{"formula": "second transition state in the aqueous cleavage of the Si-O bond of SiF-O at a corner of the cube Si8O12, whose other corners bear H (a cluster model of SiO2) by F⁻", "case": "3 further explicit waters, etchant at 1 mol/L, associative path; at this point: Si-O breaks", "xc": "B3LYP-D4/C-PCM", "d(Si–O) for the bond to the leaving group [Å]": 2.627, "magnitude of the imaginary vibrational frequency [1/cm]": 52}
{"formula": "the reactant complex of the gas-phase silylation Cu(P(CH3)3)(acac) + Si2H6 → Cu(P(CH3)3)(SiH3) + SiH3OC(CH3)(CHC(CH3)(O))", "case": "singlet; acac: acetylacetonate", "xc": "ωB97X-D3(BJ)", "distance between the Si and O atoms that become bonded in the reaction [Å]": 2.83, "Si-O Mayer bond order (bond formed by the reaction)": 0.04}
{"formula": "first transition state in the aqueous cleavage of the Si-O bond of Si(OH)3-OSi(CH3)3 (a cluster model of a silylated oxide or low-k film) by acid hydrolysis with H3O⁺", "case": "3 further explicit waters, etchant at 1 mol/L, associative path; at this point: Si-O forms and 2 H transfers", "xc": "B3LYP-D4/C-PCM", "d(Si–O) for the bond to the leaving group [Å]": 1.754, "magnitude of the imaginary vibrational frequency [1/cm]": 516, "incipient Si–O bond length [Å]": 2.133, "forming bond–leaving group bond angle [degrees]": 178}
{"formula": "second transition state in the aqueous cleavage of the Si-O bond of Si(OSiH3)(CH3)2-OSiH3 (a cluster model of a low-k organosilicate) by water (helped by NH3)", "case": "3 further explicit waters, etchant at 1 mol/L, associative path; at this point: Si-O breaks", "xc": "B3LYP-D4/C-PCM", "d(Si–O) for the bond to the leaving group [Å]": 2.289, "magnitude of the imaginary vibrational frequency [1/cm]": 138}